Ni₂CoSc₈ (No. 12) by r2SCAN+rVV10 => B_0 75 GPa
VCu₇La₈O₂₄ (No. 221) by r2SCAN+U => computed E_g 0.0 eV
Na2SiTeO6 (R3), (11-20) surface by r2SCAN => ionization potential (semilocal DFT) 7.60 eV, electron affinity χ from a semilocal functional 3.48 eV
Bi₁₅YO₂₄ (No. 6) by r2SCAN => magnetization M 0.0 μB per atom